First-principles data

Task: estimate the PBEsol result for sudburyite (palladium antimonide) [P6<sub>3</sub>/mmc].
Answer: theoretical density 9.40 g/cm³, formation energy ΔE<sub>cp</sub> relative to the most competing phases -33 meV/atom and density of states at the Fermi level 0.43 per eV per atom
As measured, it has a density of 9.41 g/cm³ (sudburyite, X-ray density).

Q: What does r2SCAN give for a (100) slab of HgCd<sub>2</sub>O<sub>3</sub> [C2/m]?
A: The surface energy is 0.59 J m⁻².

Task: estimate the r²SCAN, for the best-conducting or the mean polarisation result for NiAs-type nickel bismuthide.
Answer: first plasmon energy E<sub>p</sub> (best-conducting or mean polarisation) 15.91 eV

Task: estimate the r2SCAN result for a (010) slab of CdAl<sub>4</sub>As<sub>4</sub>S [Cm].
Answer: surface energy 0.62 J m⁻²

Task: estimate the linear response in r²SCAN result for Tc<sub>2</sub>RuAl<sub>2</sub>B<sub>2</sub> [Cmmm] (spin-orbit: if heavy).
Answer: electron-phonon coupling constant 0.35

Q: What does r2SCAN give for a (010) slab of CuTiPS<sub>5</sub> [P-1]?
A: The valence band maximum below the vacuum level is 6.04 eV.

Task: estimate the r2SCAN result for MnPd<sub>15</sub>Au<sub>4</sub> [P4/mmm].
Answer: modulus of rigidity 51 GPa and Young's modulus E 139 GPa

Q: What does HSE06 give for In<sub>2</sub>Ga<sub>4</sub>O<sub>9</sub> [C2/m]?
A: The calculated energy band gap is 3.60 eV.

Task: estimate the QSGW with the vertex result for CsCl-type strontia.
Answer: E<sub>g</sub> (QSGW with vertex corrections) 5.94 eV and E<sub>g</sub>^dir (QSGW + vertex) 5.99 eV
Experimentally, SrO (NaCl structure, Fm-3m) has a smallest direct gap of 5.79 eV (2 K, at X). Experimentally, SrO (NaCl type, Fm-3m) has a band gap of 6.0 eV (approximate).

Task: estimate the DD-r²SCANH with spin-orbit coupling result for RbInO [C2/m].
Answer: calculated energy band gap 1.79 eV

Task: estimate the r²SCAN+rVV10 result for Sc<sub>3</sub>Sb<sub>2</sub>Te [Immm].
Answer: mean atomic volume 25.2 A^3/atom

Task: estimate the TASK result for sodium orthotitanate [P-1].
Answer: calculated difference between the minimum direct gap and the fundamental gap with the TASK functional 0.05 eV